| Crystal | Space group | System | Method | Remark | Result |
|---|---|---|---|---|---|
| TaMo3S4Se4 | - | phosphorus-for-sulfur substitution (site 2 of 4) in a sheet, 1-in-12 replacement | r2SCAN+SOC | doubtful: it includes the strain energy of another functional's geometry | substitution energy 1.8 eV |
| CaScS2 | R-3m | - | r2SCAN | - | density of states within about 0.4 eV of the Fermi level 0.416 states/eV per atom |
| VFe4Al3 | P4/mmm | - | BEEF-vdW | - | density of states within about 0.4 eV of the Fermi level 0.802 states/eV per atom; spin polarisation near the Fermi level -46.73 %; largest spin moment on one atom 0.742 μB |
| AuTeSe | P2/c | neutral vacancy on the gold sublattice (4-fold site), 24-atom host supercell, chemical potentials taken from the elemental phases | PBEsol | - | formation energy 0.9 eV |
| ordered CoGa0.8Al0.2 | P4/mmm | (101) surface, thickness t = 11.1 Å | r2SCAN | doubtful: the cells may be in different spin or electronic states, so their differences needn't come from the stated change | surface energy 2.1 J/m² |
| MnCu2Zn6 | C2/m | (001) surface, thickness t = 11.3 Å | PBEsol+DMFT | not the ground state | largest lasting moment of a d shell in the paramagnet 3.002 μB; largest instantaneous moment of a d shell 3.217 μB |
| WInO4 | Pmmm | - | LAK | - | density of states within about 0.4 eV of the Fermi level 0.278 states/eV per atom |
| tetragonal AgGaS2 | - | bismuth-for-silver substitution, x_Bi = 12.5% | r2SCAN | doubtful: the result may have an error that comes from the set-up or the analysis | mean distance from the doped site to its 4 nearest neighbours 2.783 Å |